Computed values

crystal  space group  system  method  remark  result
AlN  P63mc  Ga_Al at the perfect basal screw dislocation, Burgers vector 1/3⟨11-20⟩, line along ⟨11-20⟩, core structure: shuffle set, in the middle of a six-membered ring, one defect per 12.4 Å of line  HSE06 on r2SCAN geometries  the same calculation in r2SCAN missed its lab check in Si  Eb to the dislocation (q = 0, Eb > 0 attractive) 0.22 eV
SiC  F-43m  B_Si at the Si core of the 30° Shockley partial dislocation, Burgers vector 1/6⟨112⟩, line along ⟨110⟩, glide plane (111), core structure: glide set, with its core atoms paired along the line, one defect per 12.3 Å of line  dielectric-dependent r2SCAN hybrid on r2SCAN geometries  the same calculation in r2SCAN missed its lab check in Si  binding energy to the dislocation (positive = attractive) for a mid-gap Fermi level, charge state +1 at the core and -1 in the bulk 2.24 eV
GaAs  F-43m  As-site Te at the As-core Frank partial dislocation of vacancy character, 1/3⟨111⟩ partial dislocation, line along ⟨110⟩, fault in the (111) plane, core configuration of lowest energy found, periodic images of the defect 16.0 Å apart along the line  HSE06 on r2SCAN geometries  the same calculation in r2SCAN missed its lab check in Si; includes the potential of a charged line, which depends on the cell  Eb to the dislocation (q = +1, Eb > 0 attractive) 0.64 eV
Ge  Fd-3m  interstitial F at the 90° Shockley partial, Burgers vector 1/6⟨112⟩, line along ⟨110⟩, glide plane (111), core structure: glide set, with the single-period reconstruction, one defect per 16.1 Å of line  dielectric-dependent r2SCAN hybrid on r2SCAN geometries  the same calculation in r2SCAN missed its lab check in Si; the clean core has a lower form, which was corrected for; an electronic state is unsure  Eb to the dislocation (q = -1, Eb > 0 attractive) 0.66 eV
ZnSe  F-43m  substitutional Cu on the Zn site at the Se-core 30° Shockley partial, Burgers vector 1/6⟨112⟩, line direction ⟨110⟩, glide plane (111), lowest-energy core found, one defect per 16.0 Å of line  HSE06 on r2SCAN geometries  the same calculation in r2SCAN missed its lab check in Si; the core shifts or is rebuilt, so it depends on the defects' spacing  Eb to the dislocation (q = 0, Eb > 0 attractive) 0.44 eV
AlAs  F-43m  substitutional Si on the Al site at the As-core 30° Shockley partial, Burgers vector 1/6⟨112⟩, line along ⟨110⟩, glide plane (111), core structure: glide set, with its core atoms paired along the line, one defect per 16.1 Å of line  dielectric-dependent r2SCAN hybrid on r2SCAN geometries  the same calculation in r2SCAN missed its lab check in Si; includes the potential of a charged line, which depends on the cell  Eb to the dislocation (q = +1, Eb > 0 attractive) 0.07 eV
AlP  F-43m  Mg on Al's site at the P core of the 30° Shockley partial, Burgers vector 1/6⟨112⟩, line along ⟨110⟩, glide plane (111), core structure: glide set, with its core atoms paired along the line, one defect per 15.5 Å of line  HSE06 on r2SCAN geometries  the same calculation in r2SCAN missed its lab check in Si; includes the potential of a charged line, which depends on the cell  defect–dislocation binding energy at EF = EV + 1.08 eV, positive for attraction 0.65 eV; defect–dislocation binding energy at EF = EV + 1.72 eV, positive for attraction 0.65 eV
InP  F-43m  substitutional Mn on the In site at the P core of the Lomer edge dislocation, Burgers vector 1/2⟨110⟩, line along ⟨110⟩, glide plane (001), core structure: 5/7 ring, one defect per 16.7 Å of line  r²SCAN  this method missed its lab check in Si; includes the potential of a charged line, which depends on the cell; the crystal between the cell's cores is strongly sheared  Eb to the dislocation (q = -1, Eb > 0 attractive) 0.44 eV
GaSb  F-43m  Si_Ga at the Ga core of the 30° Shockley partial dislocation, Burgers vector 1/6⟨112⟩, line along ⟨110⟩, glide plane (111), core structure: glide set, with its core atoms paired along the line, one defect per 17.3 Å of line  r²SCAN  this method missed its lab check in Si; includes the potential of a charged line, which depends on the cell  Eb to the dislocation (q = +1, Eb > 0 attractive) 0.52 eV
GaN  P63mc  B on Ga's site at the threading screw (c-type) dislocation, Burgers vector [0001], line along [0001], lowest core structure found, one defect per 10.4 Å of line  r²SCAN  this method missed its lab check in Si; the core shifts or is rebuilt, so it depends on the defects' spacing  defect–dislocation binding energy at EF = EV + 1.02 eV, positive for attraction 2.50 eV; defect–dislocation binding energy at EF = EV + 2.25 eV, positive for attraction 2.20 eV
Si  Fd-3m  Cr on Si's site at the Lomer edge dislocation, Burgers vector 1/2⟨110⟩, line along ⟨110⟩, glide plane (001), core structure: 5/7 ring, one defect per 15.4 Å of line  HSE06 on r2SCAN geometries  the same calculation in r2SCAN missed its lab check; may be much too strong, as the cell's other dislocations add to the shear; the crystal between the cell's cores is strongly sheared  binding energy to the dislocation (positive = attractive) for a mid-gap Fermi level, charge state -1 at the core and 0 in the bulk 1.24 eV; Eb to the dislocation (q = 0, Eb > 0 attractive) 0.75 eV; Eb to the dislocation (q = -1, Eb > 0 attractive) 1.54 eV